Cr on Se's site in free-standing monolayer 2H-WSe2
functional: HSE06
remark: such sites, shapes and spins missed their lab check
net magnetic moment from spin at q = +1: 5 Bohr magnetons
minimum Cr–W distance for defect charge +1: 2.88 Å
Bader (QTAIM) charge of the Cr atom, q = +1: 0.68 e
minimum Cr–W distance for defect charge 0: 2.73 Å
Bader (QTAIM) charge of the Cr atom, q = 0: 0.65 e
minimum Cr–W distance for defect charge -1: 2.72 Å

HfZrO4 (Pc), Si on Hf's site, polar orthorhombic phase, Hf and Zr in alternate (001) planes, charge -1, spin 1/2, about C1 symmetry, nucleus: O with 2 Zr at 2.06 to 2.14 Å and 1 Hf at 2.09 Å, 2.8 Å from the atom with the most spin
functional: r²SCAN on HSE06 geometries
remark: in a test radical the isotropic part was over 25% off the all-electron value
a$_{iso}$(¹⁷O): -27.1 MHz
anisotropic part b of the ¹⁷O hyperfine interaction (A∥ = a$_{iso}$ + 2b): -3.55 MHz

interstitial O at the asymmetric 53-degree grain boundary (12 -10 -2 3)/(-4 -6 10 13) in hcp Ru, site ranked 135 of 161 from the most stable by a learned potential, 0.77 solute atoms per nm²
functional: RPBE
remark: not checked against measurements; may depend on the cell's size
segregation energy relative to the most stable bulk Ru site (negative = bound): -0.10 eV

amorphous InGaZnO4, O atom (bonded to 1 Ga and 3 Zn; 3.77 Å from the defect) at interstitial H (charge -1; as a hydroxyl; nearest metals In at 2.6 Å, Zn at 2.6 Å, Ga at 2.7 Å, Ga at 2.8 Å and In at 3.0 Å)
functional: LAK on r²SCAN geometries
remark: such values missed their lab check; a learned potential made the glass; metals trap two of the electrons, and in HSE06 such forms are almost never as stable as charge +1; includes a lasting rearrangement of the glass
C_Q(¹⁷O): -3.78 MHz

α-cristobalite SiO$_2$(101) surface with 4.9 single silanol groups/nm², reaction O-InMe2* + O → O-InMe(CH2)* + OH (hydrogen abstraction by a radical; following O-H* + InMe3 → O-InMe2* + CH4; the grafted In is bonded to one O and one OH of the surface), 1.63 nm² cell
functional: HSE06-D3(BJ)//r²SCAN+rVV10
remark: not checked against measurements; no other adsorption site was searched
ΔE$_{ads}$ of the pre-reaction complex (negative when bound): -0.21 eV

gaseous Zn(MeCp), name: (methylcyclopentadienyl)zinc
functional: ωB97M-V without VV10//ωB97X-D3(BJ)
dipole moment: 0.35 D

gas-phase addition reaction of MoO$_2$I$_2$ with HCHO giving Mo(HCOO)(OH)I$_2$
functional: r²SCAN-D4//ωB97X-D3(BJ)
remark: not checked against measurements
singlet TS enthalpy at 298 K with respect to the isolated reactants (step 1 of 2): 58.3 kJ mol⁻¹

organosilicate glass (SiCOH) with one methyl group to each Si (modelled as Si22C22O33H66), reaction Si-O + HF → Si-F + H-O of one molecule with one Si-O bond, at one 1.63 Å bond picked as typical, with the attacked Si bonded to 3 O and 1 C, and the leaving O to 2 Si at an angle of 148° to the bond
functional: r²SCAN on r²SCAN+rVV10 geometries
remark: the same calculation in r2SCAN+rVV10 missed its lab check on reaction energies; the glass is a bond-switching model
E(product) − E(empty glass) − E(free molecule): -0.23 eV